Simulation summary

Task: estimate the PBE0-D3(BJ)//ωB97X-D3(BJ) result for the post-reaction complex of the ligand exchange InF₃ + SiH₂I₂ → InF₂I + SiH₂FI in the gas phase (singlet) (remark: not checked against measurements).
Answer: enthalpy relative to the separated reactants at 298 K -192.5 kJ mol⁻¹

Q: What does r²SCAN-D4//ωB97X-D3(BJ) give for the product complex of the gas-phase ligand exchange GaHF2 + BH3 → GaH2F + BH2F (singlet) (remark: not checked against measurements)?
A: The enthalpy relative to the separated reactants at 298 K is -153.0 kJ mol⁻¹.

Q: What does r²SCAN-D4//ωB97X-D3(BJ) give for the pre-reaction complex of the gas-phase oxidative addition Mo(CH₂CHCHCH₂)₂ + HCl → MoH(CH₂CHCHCH₂)₂Cl (triplet) (remark: not checked against measurements)?
A: The enthalpy relative to the separated reactants at 298 K is -11.1 kJ mol⁻¹.

Q: What does r²SCAN-D4//ωB97X-D3(BJ) give for the post-reaction complex of the ligand exchange W(CH₃)₃F₃ + Al(CH₃)₃ → W(CH₃)₄F₂ + Al(CH₃)₂F in the gas phase (singlet) (remark: not checked against measurements)?
A: The enthalpy relative to the separated reactants at 298 K is -154.4 kJ mol⁻¹.

Task: estimate the ωB97M-V//ωB97X-D3(BJ) result for a ligand-transfer intermediate in the gas-phase reaction HfH₂Cl₂ + AlH₃ → HfH₃Cl + AlH₂Cl (singlet, with both the old and the new bonds) (remark: not checked against measurements).
Answer: enthalpy relative to the separated reactants at 298 K -93.0 kJ mol⁻¹

Task: estimate the ωB97M-V//ωB97X-D3(BJ) result for the pre-reaction complex of the gas-phase protolysis ZrF₄ + HN(CH₃)₂ → Zr(N(CH₃)₂)F₃ + HF (singlet) (remark: not checked against measurements).
Answer: enthalpy relative to the separated reactants at 298 K -111.4 kJ mol⁻¹

Q: What does PW6B95-D3(BJ)//ωB97X-D3(BJ) give for the post-reaction complex of the ligand exchange MoBr₄ + SiH₂I₂ → MoBr₃I + SiH₂BrI in the gas phase (triplet) (remark: not checked against measurements)?
A: The enthalpy relative to the separated reactants at 298 K is -28.6 kJ mol⁻¹.

Q: What does ωB97M-V//ωB97X-D3(BJ) give for the product complex of the gas-phase ligand exchange Hf(N(CH3)2)4 + AlCl3 → Hf(N(CH3)2)3Cl + Al(N(CH3)2)Cl2 (singlet) (remark: not checked against measurements)?
A: The enthalpy relative to the separated reactants at 298 K is -270.9 kJ mol⁻¹.

Task: estimate the PBE0-D3(BJ)//ωB97X-D3(BJ) result for the product complex of the gas-phase protolysis Ir(cod)Cp + HI → Ir(cod)I + CpH (singlet; cod: 1,5-cyclooctadiene) (remark: not checked against measurements).
Answer: enthalpy relative to the separated reactants at 298 K -55.1 kJ mol⁻¹

Task: estimate the r²SCAN-D4//ωB97X-D3(BJ) result for an intermediate in the gas-phase protonolysis reaction PtF₅I + HI → PtF₄I₂ + HF (triplet, whose only reacting bonds are the old Pt-F and the new H-F) (remark: not checked against measurements; strong spin-orbit coupling is left out).
Answer: enthalpy relative to the separated reactants at 298 K -134.4 kJ mol⁻¹

Task: estimate the PBE0-D3(BJ)//ωB97X-D3(BJ) result for the product complex of the gas-phase protolysis Ir(EtCp)(CO)2 + HCl → IrCl(CO)2 + EtCpH (singlet; EtCpH: 1-ethylcyclopentadiene) (remark: not checked against measurements).
Answer: enthalpy relative to the separated reactants at 298 K -32.0 kJ mol⁻¹

Task: estimate the r²SCAN-D4//ωB97X-D3(BJ) result for the product complex of the gas-phase ligand exchange Ni(acac)2 + AlI3 → Ni(acac)I + Al(acac)I2 (triplet; acac: acetylacetonate) (remark: not checked against measurements; a ground state's spin is unsure).
Answer: enthalpy relative to the separated reactants at 298 K -202.8 kJ mol⁻¹

Q: What does r²SCAN-D4//ωB97X-D3(BJ) give for the WOF₄···H₂O₂ precursor complex on the gas-phase protolysis pathway to WO(OOH)F₃ + HF (singlet) (remark: not checked against measurements)?
A: The enthalpy relative to the separated reactants at 298 K is -67.9 kJ mol⁻¹.

Q: What does PW6B95-D3(BJ)//ωB97X-D3(BJ) give for the exit-channel complex of the gas-phase RhH(CO)₄ + O → Rh(CO)₄ + OH abstraction (triplet) (remark: not checked against measurements)?
A: The enthalpy relative to the separated reactants at 298 K is -230.7 kJ mol⁻¹.

Task: estimate the PBE0-D3(BJ)//ωB97X-D3(BJ) result for the reactant complex of the gas-phase protolysis Ta(NH2)3Cl2 + NH3 → Ta(NH2)4Cl + HCl (singlet) (remark: not checked against measurements).
Answer: enthalpy relative to the separated reactants at 298 K -78.2 kJ mol⁻¹

Task: estimate the ωB97M-V//ωB97X-D3(BJ) result for a ligand-transfer intermediate in the gas-phase reaction TiH₃I + BH₃ → TiH₄ + BH₂I (singlet, with both the old and the new bonds) (remark: not checked against measurements).
Answer: enthalpy relative to the separated reactants at 298 K -97.7 kJ mol⁻¹